ordered K₁.₅Na₀.₅FeO₄ [C2/c, #15] was studied in HSE06 hybrid DFT, where its calculated smallest direct gap equals 3.45 eV.